Computed values

| compound | symmetry | case | theory | result |
|---|---|---|---|---|
| berndtite (tin disulfide) | P-3m1, no. 164 | [1-100], [0001] shear strain component = +1.8% | r2SCAN+rVV10 | E_strained − E_unstrained 0.200 meV atom⁻¹; tangential stress 0.154 GPa |
| Ge1 O6 Si2 | C222, no. 21 | (100)-plane biaxial strain: -1% | DFT (PBEsol) | E_strained − E_unstrained 1.581 meV atom⁻¹; half-trace of the in-plane stress tensor (compression negative) -1.652 GPa |
| Bi2 Se1 Te2 | - | two-dimensional crystal, strained +1.6% along both in-plane axes | PET-MAD-S 1.6 (machine-learned potential) | E_strained − E_unstrained 3.220 meV atom⁻¹; avg. in-plane σ2D (tension > 0) 0.959 N/m |
| Ge2 Ni1 Pt2 | Amm2, no. 38 | uniaxial strain ε = +1% along [100] | MACE-MPA-0 (machine-learned potential) | E_strained − E_unstrained 0.653 meV atom⁻¹; stress along the uniaxial loading direction (positive for tension) 1.341 GPa |
| Ga1 In1 Se2 | - | two-dimensional crystal, strained -0.75% along both in-plane axes | PET-MAD-S 1.6+D3(BJ) (machine-learned potential) | E_strained − E_unstrained 0.980 meV atom⁻¹; avg. in-plane σ2D (tension > 0) -0.656 N/m |
| Cu2 In1 O4 Sc1 | P-3m1, no. 164 | (0001)-plane biaxial strain: +1.5% | DFT (r2SCAN) | E_strained − E_unstrained 3.611 meV atom⁻¹; half-trace of the in-plane stress tensor (compression negative) 3.112 GPa |
| Hf1 S1 Se1 | P3m1, no. 156 | uniaxial strain ε = +1% along [11-20] | PBE+D3(BJ) | E_strained − E_unstrained 0.685 meV atom⁻¹; stress along the uniaxial loading direction (positive for tension) 1.213 GPa |
| H6 La1 Nd1 | R-3m, no. 166 | (0001)-plane biaxial strain: -0.75% | PET-OMat-S (machine-learned potential) | E_strained − E_unstrained 0.730 meV atom⁻¹; half-trace of the in-plane stress tensor (compression negative) -1.533 GPa |
| Al2 O8 Sn1 W1 | Cm, no. 8 | [100], [010] shear strain component = +3.38% | DFT (PBE) | E_strained − E_unstrained 2.451 meV atom⁻¹; tangential stress 1.914 GPa |
| Ge1 Si3 | Pm, no. 6 | (001) in-plane biaxial strain of -4.5%, no out-of-plane cell relaxation | GFN1-xTB (tight binding) | E_strained − E_unstrained 65.25 meV atom⁻¹; half-trace of the in-plane stress tensor (compression negative) -11.40 GPa |
| Al1 N8 Sc7 | C2/m, no. 12 | uniaxial strain ε = +1.5% along [010] | MACE-MPA-0 (machine-learned potential) | E_strained − E_unstrained 2.825 meV atom⁻¹; stress along the uniaxial loading direction (positive for tension) 5.358 GPa |
| Cu1 K5 Sb2 | R-3m, no. 166 | (0001)-plane biaxial strain: +2.4% | PET-OMat-S (machine-learned potential) | E_strained − E_unstrained 5.215 meV atom⁻¹; half-trace of the in-plane stress tensor (compression negative) 0.895 GPa |
| Hf1 Nb1 S4 | - | two-dimensional crystal, uniaxial Δa/a0 = -1.2%, with a the shortest lattice vector | SevenNet-l3i5 (machine-learned potential) | E_strained − E_unstrained 1.089 meV atom⁻¹; uniaxial stress as force per unit width (positive for tension) -0.822 N/m |
| Co2 Ni1 Ru1 Si8 | R3m, no. 160 | uniaxial strain ε = -3% along [1-100] | GFN1-xTB (tight binding) | E_strained − E_unstrained 4.199 meV atom⁻¹; stress along the uniaxial loading direction (positive for tension) -3.070 GPa |
| Al2 N3 Sc1 | P3m1, no. 156 | (0001)-plane biaxial strain: +1% | PET-OMat-S (machine-learned potential) | E_strained − E_unstrained 2.680 meV atom⁻¹; half-trace of the in-plane stress tensor (compression negative) 3.507 GPa |
| Ge3Si5 | Cm | +2% uniaxial strain along [100] | PET-OMAD-S (machine-learned potential) | E_strained − E_unstrained 3.478 meV atom⁻¹; stress along the uniaxial loading direction (positive for tension) 2.668 GPa |